First-principles data

Calculations on Ag₂La₈Rh [C2/m] with r²SCAN yield a mean atoms-in-molecules (AIM) charge on La of 0.69 e, a mean atoms-in-molecules (AIM) charge on Rh of -2.04 e and a mean atoms-in-molecules (AIM) charge on Ag of -1.73 e. Calculations on the Mössbauer signal from 193Ir nuclei in IrMgPdZr [F-43m] with r²SCAN yield a chemical isomer shift of Ir relative to iridium metal of 1.51 mm/s and an Ir quadrupole splitting of 0.00 mm/s. With r²SCAN, we obtain for Ag12GaAl6 [R-3] an Ag 4d contribution to N(EF) in states per eV per Ag atom of 0.054, a Ga 4s contribution to N(EF) in states per eV per Ga atom of 0.16, a Ga 4p contribution to N(EF) in states per eV per Ga atom of 0.58 and an Al 3p contribution to N(EF) in states per eV per Al atom of 0.33. With r2SCAN+U, we obtain for MnO₁₂V₄ [C2] a conduction-band effective mass of 4.70 mₑ. With r2SCAN+rVV10, we obtain for CuPS₅Ti [P-1] a hole DOS mass mdh of 5.3 mₑ, a Nv at 300 K of 3e+20 cm⁻³ and an energy separation between the two highest valence bands of 0.00 eV. Calculations on Na2Ca2IrO6 [C2/m] with r²SCAN yield an electron effective mass along a of 3.5 mₑ and a b-axis electron effective mass of 28 mₑ. With r²SCAN, we obtain for F₁₂Li₃RbZn₄ [Im-3] an average QTAIM atomic volume of Rb of 18.6 Å³, an average QTAIM atomic volume of Li of 3.4 Å³, an average QTAIM atomic volume of Zn of 8.5 Å³ and an average QTAIM atomic volume of F of 13.3 Å³. With r2SCAN+rVV10 shifted to the HSE06 gap, we obtain for C₈H₁₂CdN₆S₄ [P2₁/c] an absorption threshold for vertical transitions at α = 1 μm⁻¹ of 4.93 eV, a calculated energy difference ΔE (absorption onset minus band gap) of 0.07 eV, an absorption threshold for vertical transitions at α = 10 μm⁻¹ of 5.50 eV, a direct optical absorption coefficient α at λ = 589 nm of 0.00 per μm and a theoretical maximum power conversion efficiency of a 0.5 μm thick solar cell from direct absorption of 0.0 %. Calculations on Rb5OBr [C2/c] with r2SCAN+rVV10 yield a minimum Rb–O interatomic distance of 2.68 Å and a minimum Rb–Br interatomic distance of 3.35 Å. Calculations on CsFe2F6 [Pnma] with HSE yield a calculated Eg^dir of 1.43 eV. Calculations on BaCeF₈Tl₂ [Pmmm] with r2SCAN+SOC yield a spin-splitting energy ΔE (VB) of 0.00 meV, a VB spin-splitting coefficient α of 0.00 eV Å, a conduction-electron spin splitting of 0.00 meV and a spin-splitting strength α in the conduction band of 0.00 eV Å. Calculations on LaMgPd₆ [P4/mmm] with r²SCAN yield a magnitude of the Mg quadrupole coupling constant of 0.822 MHz and a maximum magnesium nuclear quadrupole resonance (NQR) frequency of 0.247 MHz.